* HfCr2AlC2 [P63/mmc, #194]: AM05 electronic DOS in a window of about ±0.4 eV centered on the Fermi energy 0.664 states/eV per atom, spin polarization around the Fermi energy 30.95 %, largest single-site spin moment (m_max) 1.446 Bohr magnetons